Computed values

When Pt3Hg2CaO6 (P-3m1) is calculated with r²SCAN+rVV10, the ΔE_f is -1.06 eV atom⁻¹. We ran r²SCAN+rVV10 on K2SnS3 (Cmc21) and found that its ΔE_f is -1.07 eV atom⁻¹. When rock-salt silver monoiodide is calculated with r²SCAN+rVV10, the ΔE_f is -0.26 eV atom⁻¹. When AgI (phase not stated) is measured, the formation enthalpy is -62.38 kJ/mol (298 K). We ran r²SCAN on Rh5Zn2In33Ga4 (P4) and found that its ΔE_f is -0.15 eV atom⁻¹.